DFT-r2SCAN predicts that an O atom (bonded to 3 In and 1 Zn at 1.98 to 2.37 Å) in a-InGaZnO (In:Ga:Zn = 4:1:1) (quenched, defect-free, sample ID 5) (remark: such values missed their lab check; a learned potential made the glass) has a quadrupole coupling C_Q of ¹⁷O of 1.40 MHz and a field-gradient asymmetry η of 0.79.
DFT-r2SCAN predicts that an O atom (bonded to 4 Zn; 3.96 Å from the defect) at interstitial H (charge +1; as a hydroxyl; nearest metals Ga at 2.4 Å, Zn at 2.5 Å, Zn at 2.6 Å, Zn at 2.8 Å and Ga at 2.9 Å) in gallium zinc oxide (amorphous, 1 Ga per 2 Zn) (remark: such values missed their lab check; a learned potential made the glass; includes a lasting rearrangement of the glass; the sign means little, as η is near 1) has a quadrupole coupling C_Q of ¹⁷O of -1.45 MHz and a field-gradient asymmetry η of 0.93.
HSE06 on r2SCAN geometries predicts that an O atom (bonded to 2 Ga and 1 Zn at 1.88 to 2.03 Å) in gallium zinc oxide (amorphous, 2 Ga per 1 Zn) (quenched, defect-free, sample ID 3) (remark: such values missed their lab check; a learned potential made the glass) has a quadrupole coupling C_Q of ¹⁷O of 5.75 MHz.
HSE06 on r2SCAN geometries predicts that an O atom (bonded to 1 Ga and 3 Zn; 3.98 Å from the defect) at interstitial H (charge +1; as a hydroxyl; nearest metals Zn at 2.2 Å, Zn at 2.6 Å, Ga at 2.7 Å, Ga at 2.8 Å and In at 2.9 Å) in a-InGaZnO (In:Ga:Zn = 1:2:1) (remark: such values missed their lab check; a learned potential made the glass) has a quadrupole coupling C_Q of ¹⁷O of -3.31 MHz.
HSE06 on r2SCAN geometries gives an O atom (bonded to 1 In and 2 Ga; 3.31 Å from the defect) at interstitial H (charge +1; as a hydroxyl; nearest metals Ga at 2.5 Å, In at 2.6 Å, Zn at 2.7 Å, In at 2.8 Å and Ga at 2.8 Å) in a-InGaZnO (In:Ga:Zn = 2:3:1) (remark: such values missed their lab check; a learned potential made the glass; the sign means little, as η is near 1) a quadrupole coupling C_Q of ¹⁷O of -5.53 MHz.
DFT-r2SCAN predicts that an O atom (bonded to 3 Ga; 3.84 Å from the defect) at an O vacancy holding one H (charge +1; as H on metal; the missing O was bonded to 3 Ga; nearest metals Ga at 1.7 Å, Ga at 1.9 Å, Ga at 2.3 Å, Ga at 3.0 Å and Ga at 3.7 Å) in amorphous Ga2O3 (remark: such values missed their lab check; a learned potential made the glass) has a quadrupole coupling C_Q of ¹⁷O of 5.66 MHz and a field-gradient asymmetry η of 0.43.
HSE06 on r2SCAN geometries predicts that an O atom (bonded to 1 In and 2 Zn; 3.94 Å from the defect) at an O vacancy (charge +2; the missing O was bonded to 1 In, 1 Ga and 1 Zn; nearest metals Zn at 1.8 Å, In at 2.3 Å, Ga at 2.5 Å, Ga at 3.5 Å and In at 4.0 Å) in low-density amorphous InGaZnO4 (5.24 g/cm³) (remark: such values missed their lab check; a learned potential made the glass; includes a lasting rearrangement of the glass) has a quadrupole coupling C_Q of ¹⁷O of 5.74 MHz.
HSE06 on r2SCAN geometries predicts that an O atom (bonded to 3 Ga; 2.75 Å from the defect) (the lower in coupling of 2 such) at an O vacancy with one H 3.2 Å away (charge -1; as H on metal; the missing O was bonded to 3 Ga; the metals nearest to the vacant site are Ga at 1.6 Å, In at 1.8 Å, Ga at 2.1 Å, Ga at 3.1 Å and Ga at 3.4 Å) in indium gallium oxide (amorphous, 1 In per 5 Ga) (remark: such values missed their lab check; a learned potential made the glass; metals trap two of the electrons, and in HSE06 such forms are almost never as stable as charge +1) has a quadrupole coupling C_Q of ¹⁷O of 4.96 MHz.
DFT-r2SCAN predicts that an O atom (bonded to 2 Ga and 1 Zn at 1.88 to 1.97 Å) in a-InGaZnO (In:Ga:Zn = 1:4:1) (quenched, defect-free, sample ID 6) (remark: such values missed their lab check; a learned potential made the glass) has a quadrupole coupling C_Q of ¹⁷O of 2.41 MHz and a field-gradient asymmetry η of 0.10.
HSE06 on r2SCAN geometries predicts that an O atom (bonded to 4 Zn at 1.92 to 2.02 Å) in indium zinc oxide (amorphous, 1 In per 2 Zn) (quenched, defect-free, sample ID 6) (remark: such values missed their lab check; a learned potential made the glass) has a quadrupole coupling C_Q of ¹⁷O of -3.92 MHz.
HSE06 on r2SCAN geometries gives an O atom (bonded to 3 In and 1 Zn at 1.98 to 2.25 Å) in amorphous In-Ga-Zn oxide (In:Ga:Zn = 10:1:1) (defect-free, quenched sample 5) (remark: such values missed their lab check; a learned potential made the glass) a quadrupole coupling C_Q of ¹⁷O of -2.77 MHz.
DFT-r2SCAN predicts that an O atom (bonded to 2 Ga and 1 Zn at 1.80 to 2.13 Å) in gallium zinc oxide (amorphous, 5 Ga per 1 Zn) (quenched, defect-free, sample ID 4) (remark: such values missed their lab check; a learned potential made the glass) has a quadrupole coupling C_Q of ¹⁷O of 5.80 MHz and a field-gradient asymmetry η of 0.89.
LAK on r2SCAN geometries gives an O atom (bonded to 2 In and 1 Ga; 2.90 Å from the defect) at an O vacancy holding two H (charge 0; as two H on metals; the missing O was bonded to 1 In and 2 Ga; nearest metals Ga at 2.1 Å, In at 2.1 Å, Ga at 2.4 Å, Ga at 3.2 Å and In at 3.7 Å) in a-InGaZnO (In:Ga:Zn = 3:2:1) (remark: such values missed their lab check; a learned potential made the glass) a quadrupole coupling C_Q of ¹⁷O of 3.61 MHz.
HSE06 on r2SCAN geometries predicts that an O atom (bonded to 2 Ga and 1 Zn at 1.86 to 1.97 Å) in gallium zinc oxide (amorphous, 1 Ga per 1 Zn) (quenched, defect-free, sample ID 8) (remark: such values missed their lab check; a learned potential made the glass) has a quadrupole coupling C_Q of ¹⁷O of 5.47 MHz.
HSE06 on r2SCAN geometries gives an O atom (bonded to 1 Ga and 3 Zn; 3.68 Å from the defect) at interstitial H (charge +1; as a hydroxyl; nearest metals Zn at 2.4 Å, Zn at 2.5 Å, Zn at 2.5 Å, Zn at 2.6 Å and Zn at 2.8 Å) in amorphous Ga-Zn oxide (Ga:Zn = 1:5) (remark: such values missed their lab check; a learned potential made the glass; includes a lasting rearrangement of the glass) a quadrupole coupling C_Q of ¹⁷O of 1.79 MHz.
HSE06 on r2SCAN geometries predicts that an O atom (bonded to 2 In and 1 Zn at 1.89 to 2.12 Å) in amorphous In-Ga-Zn oxide (In:Ga:Zn = 3:1:1) (defect-free, quenched sample 5) (remark: such values missed their lab check; a learned potential made the glass; the sign means little, as η is near 1) has a quadrupole coupling C_Q of ¹⁷O of -5.50 MHz.
LAK on r2SCAN geometries gives an O atom (bonded to 4 In; 2.98 Å from the defect) at interstitial H (charge +1; as a hydroxyl; nearest metals In at 2.5 Å, In at 2.6 Å, Zn at 2.7 Å, In at 2.8 Å and Zn at 2.9 Å) in indium zinc oxide (amorphous, 2 In per 1 Zn) (remark: such values missed their lab check; a learned potential made the glass) a quadrupole coupling C_Q of ¹⁷O of 3.55 MHz.
HSE06 on r2SCAN geometries gives an O atom (bonded to 1 In, 1 Ga and 1 Zn; 3.81 Å from the defect) at an O vacancy with one H 2.7 Å away (charge -1; as H on metal; the missing O was bonded to 2 In and 2 Zn; the metals nearest to the vacant site are In at 1.7 Å, Zn at 1.9 Å, In at 2.0 Å, Zn at 2.7 Å and Ga at 3.6 Å) in amorphous In-Ga-Zn oxide (In:Ga:Zn = 5:1:6) (remark: such values missed their lab check; a learned potential made the glass; it may ionize in a larger cell; metals trap two of the electrons, and in HSE06 such forms are almost never as stable as charge +1) a quadrupole coupling C_Q of ¹⁷O of 4.41 MHz.
DFT-r2SCAN predicts that an O atom (bonded to 1 In, 1 Ga and 1 Zn; 3.31 Å from the defect) at interstitial H (charge +1; as a hydroxyl; nearest metals Ga at 2.5 Å, Ga at 2.5 Å, Zn at 2.6 Å, In at 2.7 Å and In at 2.7 Å) in a-InGaZnO (In:Ga:Zn = 2:1:2) (remark: such values missed their lab check; a learned potential made the glass; includes a lasting rearrangement of the glass) has a quadrupole coupling C_Q of ¹⁷O of 5.12 MHz and a field-gradient asymmetry η of 0.16.
DFT-r2SCAN predicts that an O atom (bonded to 2 In and 1 Ga; 2.82 Å from the defect) at an O vacancy holding one H (charge +1; as H on metal; the missing O was bonded to 2 In and 1 Ga; nearest metals Ga at 1.9 Å, In at 2.1 Å, In at 2.4 Å, Ga at 3.0 Å and In at 3.1 Å) in amorphous In-Ga oxide (In:Ga = 2:1) (remark: such values missed their lab check; a learned potential made the glass) has a quadrupole coupling C_Q of ¹⁷O of 5.74 MHz and a field-gradient asymmetry η of 0.29.
DFT-r2SCAN gives an O atom (bonded to 2 In and 1 Ga; 3.55 Å from the defect) at an O vacancy holding one H (charge +1; as H on metal; the missing O was bonded to 1 In and 2 Ga; nearest metals Ga at 1.9 Å, In at 2.2 Å, Ga at 2.4 Å, Ga at 2.9 Å and Ga at 3.5 Å) in indium gallium oxide (amorphous, 1 In per 1 Ga) (remark: such values missed their lab check; a learned potential made the glass) a quadrupole coupling C_Q of ¹⁷O of 4.30 MHz and a field-gradient asymmetry η of 0.52.
DFT-r2SCAN gives an O atom (bonded to 3 In at 2.03 to 2.15 Å) (the lower in coupling of 2 such) in In2O3 with an amorphous structure (quenched, defect-free, sample ID 7) (remark: such values missed their lab check; a learned potential made the glass) a quadrupole coupling C_Q of ¹⁷O of 3.28 MHz and a field-gradient asymmetry η of 0.72.
HSE06 on r2SCAN geometries predicts that an O atom (bonded to 1 In and 3 Zn; 3.72 Å from the defect) at interstitial H (charge -1; as H on metal; nearest metals Zn at 1.7 Å, In at 1.9 Å, Zn at 2.9 Å, Zn at 3.4 Å and Ga at 3.5 Å) in a-InGaZnO (In:Ga:Zn = 2:1:3) (remark: such values missed their lab check; a learned potential made the glass; usually not the lowest form at this charge; includes a lasting rearrangement of the glass) has a quadrupole coupling C_Q of ¹⁷O of -2.09 MHz.
DFT-r2SCAN predicts that an O atom (neighbours Zn at 2.06 Å (which has 4 O), In at 2.17 Å (5 O), In at 2.22 Å (6 O), In at 2.33 Å (5 O); 2.49 Å from the defect) at an O vacancy (charge 0; the missing O was bonded to 3 In and 1 Zn; nearest metals In at 2.1 Å, Zn at 2.1 Å, In at 2.1 Å, In at 2.4 Å and In at 3.8 Å) in indium zinc oxide (amorphous, 5 In per 1 Zn) (remark: such values missed their lab check; a learned potential made the glass; it may ionize in a larger cell) has a quadrupole coupling C_Q of ¹⁷O of 4.25 MHz and a field-gradient asymmetry η of 0.19.
LAK on r2SCAN geometries gives an O atom (bonded to 1 In and 2 Ga; 2.80 Å from the defect) at an O vacancy (charge 0; the missing O was bonded to 3 Ga; nearest metals Ga at 1.6 Å, Ga at 2.0 Å, Ga at 2.1 Å, In at 3.3 Å and Ga at 3.4 Å) in indium gallium oxide (amorphous, 1 In per 2 Ga) (remark: such values missed their lab check; a learned potential made the glass; includes a lasting rearrangement of the glass) a quadrupole coupling C_Q of ¹⁷O of 4.43 MHz.
DFT-r2SCAN gives an O atom (bonded to 4 Zn; 3.91 Å from the defect) at interstitial H (charge +1; as a hydroxyl; nearest metals Zn at 2.3 Å, Zn at 2.4 Å, Zn at 2.5 Å, Zn at 2.8 Å and In at 3.3 Å) in indium zinc oxide (amorphous, 1 In per 3 Zn) (remark: such values missed their lab check; a learned potential made the glass; includes a lasting rearrangement of the glass) a quadrupole coupling C_Q of ¹⁷O of 2.37 MHz and a field-gradient asymmetry η of 0.18.
LAK on r2SCAN geometries gives an O atom (bonded to 2 In and 2 Zn; 2.80 Å from the defect) at interstitial H (charge +1; as a hydroxyl; nearest metals Zn at 2.5 Å, In at 2.5 Å, In at 2.8 Å, In at 2.9 Å and Ga at 2.9 Å) in a-InGaZnO (In:Ga:Zn = 3:1:2) (remark: such values missed their lab check; a learned potential made the glass) a quadrupole coupling C_Q of ¹⁷O of 2.20 MHz.
LAK on r2SCAN geometries predicts that an O atom (bonded to 2 In and 2 Zn; 2.68 Å from the defect) at interstitial H (charge +1; as a hydroxyl; nearest metals Zn at 2.5 Å, Zn at 2.5 Å, In at 2.6 Å, In at 2.7 Å and In at 2.8 Å) in a-InGaZnO (In:Ga:Zn = 1:3:2) (remark: such values missed their lab check; a learned potential made the glass) has a quadrupole coupling C_Q of ¹⁷O of -1.17 MHz.